Calculated properties

At the r2SCAN meta-GGA level, melilite-type CuBa2Ge2O7 shows an energy above the convex hull of 29 meV per atom, an E_coh per atom of 5.15 eV per atom and a density ρ of 5.04 g/cm3.
In experiments on Ge (Fd-3m), the ionisation energy is 4.9 eV (photoemission threshold). According to HSE06 hybrid DFT, the (101) Ge surface [P43212] (Ge termination above 2 Ge, from the bulk band edges) has a VBM depth below vacuum of 5.47 eV.